First-principles data

formula; space group; system; method; result
TiTaRuNi; F-43m; at 2 GPa; PBE; "a 6.170 Å; density 10.99 g/cc; mean nearest-neighbour distance 2.672 Å; ⟨d⟩ from the Ni site to its 8 NNs 2.672 Å"
orthorhombic ordered Cd₀.₂₅Zn₀.₇₅Se; Amm2; -; PBEsol; cell volume per atom 25 Å³/atom